Calculated properties

We ran SevenNet-l3i5 (machine-learned potential) on HgPbO2 (space group R-3m) (using the BaHgO2 cell parameters) (remark: without LO-TO splitting) and found that its highest Γ-point phonon frequency is 577 cm-1.
When BGaP2 (space group R3m) is calculated with DFT-PBEsol (remark: without LO-TO splitting), the highest Γ-point phonon frequency is 723 cm-1.